Pd (001) on baddeleyite-structured HfO2 (−111) by r2SCAN+rVV10 (remark: this method failed a lab check: a work of adhesion's change between two substrates) → work of separation (WoS) 1.36 J m-2, adhesion energy Wad (capped at twice the metal's surface energy) 1.36 J m-2, Young's contact angle 110 degrees
P63/mmc Ta2GaC(0001) on P21/c La2SiO5(010) by r2SCAN+rVV10 with HSE06 band edges (remark: this method failed a lab check: a barrier's change between two metals on one substrate) → n-type Schottky barrier height 2.03 eV, p-type Schottky barrier height 4.21 eV
film of SiGe (110) on CaPdF6 (01-12) by r2SCAN+rVV10 with HSE06 band edges → valence band offset Ev(SiGe) − Ev(CaPdF6) 3.69 eV, conduction band offset Ec(SiGe) − Ec(CaPdF6) 0.266 eV
TiAl(101) on HfO2(210) (polar orthorhombic hafnia structure) by r2SCAN+rVV10 → interlayer distance at the interface 1.91 angstrom
film of SiGe (110) on cubic LaAlO3 (110) by r2SCAN+rVV10 with HSE06 band edges → valence band offset Ev(SiGe) − Ev(LaAlO3) 4.80 eV, conduction band offset Ec(SiGe) − Ec(LaAlO3) 0.942 eV
Fe7GaAl4 (#164) by r2SCAN → heat of formation -0.17 eV atom⁻¹
Ba0.5Pb0.5TiO3/K0.5Na0.5NbO3 heterostructure (substrate: KSbO3(001)) by a dielectric-dependent hybrid + SOC (remark: this method failed a lab check: barrier for electrons) → conduction band offset Ec(K0.5Na0.5NbO3) − Ec(Ba0.5Pb0.5TiO3) -0.343 eV
LuIr2 (100)/Cu (100), coincidence cell 3 by r2SCAN+rVV10 → work of interfacial separation 3.15 J m-2, shortest film–substrate distance 2.45 angstrom, junction contact potential 0.317 eV